Formula & Symmetry & System & Theory & Remark & Result \\
\hline
CaRuO$_{4}$ & I4$_{1}$/a & +1% biaxial strain in the (001) plane, other dimensions held & hybrid DFT (HSE06) & - & minimum optical phonon frequency ω$_{min}$ at the Γ point (imaginary modes negative) 95.38 cm-1 \\
Y$_{2}$In$_{2}$BN$_{5}$ & R-3m & - & DFT (r2SCAN) & - & minimum optical phonon frequency ω$_{min}$ at the Γ point (imaginary modes negative) -522.2 cm-1 \\
K2AuBr2Cl2 & Cmmm & -0.5% biaxial strain in the (001) plane & DFT (r2SCAN) & - & minimum optical phonon frequency ω$_{min}$ at the Γ point (imaginary modes negative) 47.88 cm-1 \\
LiAuH$_{2}$ & R-3m & - & hybrid DFT (HSE06) & - & minimum optical phonon frequency ω$_{min}$ at the Γ point (imaginary modes negative) 217.7 cm-1 \\
L10 MnAl & - & - & hybrid DFT (HSE06) & doubtful & minimum optical phonon frequency ω$_{min}$ at the Γ point (imaginary modes negative) 251.2 cm-1 \\
Tl$_{3}$NbO$_{4}$ & Imm2 & - & DFT (r2SCAN) & - & minimum optical phonon frequency ω$_{min}$ at the Γ point (imaginary modes negative) 20.10 cm-1; average ε$_{∞}$ 4.750; long-wavelength index of refraction (isotropic average) 2.179 \\
CaMgIn & P4/nmm & at 3 GPa & PET-OMat-S (machine-learned potential) & - & minimum optical phonon frequency ω$_{min}$ at the Γ point (imaginary modes negative) 74.00 cm-1 \\
B1 ZnSe & - & +3% biaxial strain in the (001) plane & hybrid DFT (HSE06) & - & minimum optical phonon frequency ω$_{min}$ at the Γ point (imaginary modes negative) -91.51 cm-1 \\
F & Fmmm & at 3 GPa & PBEsol+D3 & - & minimum optical phonon frequency ω$_{min}$ at the Γ point (imaginary modes negative) -70.15 cm-1 \\
PtSe & R3m & +3% biaxial strain in the (0001) plane & hybrid DFT (HSE06) & - & minimum optical phonon frequency ω$_{min}$ at the Γ point (imaginary modes negative) 74.69 cm-1 \\
Cd$_{2}$Zn$_{4}$S$_{3}$Se$_{3}$ & P3m1 & - & PET-MAD-S 1.6 (machine-learned potential) & - & minimum optical phonon frequency ω$_{min}$ at the Γ point (imaginary modes negative) 25.77 cm-1 \\
BaPdCdGa & R3m & +1% uniaxial strain along [0001] & DFT-PBEsol & - & minimum optical phonon frequency ω$_{min}$ at the Γ point (imaginary modes negative) 63.56 cm-1 \\
Hg$_{3}$MgS$_{2}$Se$_{2}$ & Cmm2 & - & PET-OMAD-S (machine-learned potential) & - & minimum optical phonon frequency ω$_{min}$ at the Γ point (imaginary modes negative) 14.47 cm-1 \\
MnIr & Pmma & - & hybrid DFT (HSE06) & not the ground state; doubtful & minimum optical phonon frequency ω$_{min}$ at the Γ point (imaginary modes negative) 114.6 cm-1 \\
InGa5P3Sb3 & P3m1 & - & DFT (r2SCAN) & - & minimum optical phonon frequency ω$_{min}$ at the Γ point (imaginary modes negative) 29.09 cm-1 \\
Zn$_{5}$S$_{2}$SeTe$_{2}$ & R3m & - & Stillinger-Weber (force field) & - & minimum optical phonon frequency ω$_{min}$ at the Γ point (imaginary modes negative) 42.54 cm-1 \\
orthorhombic Sb$_{2}$Se$_{3}$ & - & - & rVV10 & - & minimum optical phonon frequency ω$_{min}$ at the Γ point (imaginary modes negative) 12.28 cm-1 \\
CaCuPtSi$_{2}$ & I-4m2 & - & HSEsol & - & minimum optical phonon frequency ω$_{min}$ at the Γ point (imaginary modes negative) 96.07 cm-1 \\
NaCuSe & Cmcm & at 2 GPa & DFT (r2SCAN) & - & minimum optical phonon frequency ω$_{min}$ at the Γ point (imaginary modes negative) 51.15 cm-1; average ε$_{∞}$ 5.989; long-wavelength index of refraction (isotropic average) 2.447 \\
Zr4C2SbP & P-6m2 & - & PET-OMat-S (machine-learned potential) & - & minimum optical phonon frequency ω$_{min}$ at the Γ point (imaginary modes negative) 86.63 cm-1 \\
PbSi3CGe3 & R3m & - & GFN1-xTB (tight binding) & - & minimum optical phonon frequency ω$_{min}$ at the Γ point (imaginary modes negative) 42.48 cm-1 \\
Ba$_{2}$TaSnO$_{6}$ & P4/mmm & -1.5% uniaxial strain along [110] & hybrid DFT (HSE06) & - & minimum optical phonon frequency ω$_{min}$ at the Γ point (imaginary modes negative) 75.07 cm-1 \\
Hf$_{4}$SnPbAs$_{6}$ & I-42m & on the lattice of Hf4PbGeAs6 & DFT-PBEsol & - & minimum optical phonon frequency ω$_{min}$ at the Γ point (imaginary modes negative) 54.87 cm-1 \\
ordered CdSe$_{0.6}$Te$_{0.4}$ & R3m & +1.5% uniaxial strain along [0001] & bond-order (force field) & - & minimum optical phonon frequency ω$_{min}$ at the Γ point (imaginary modes negative) 29.63 cm-1 \\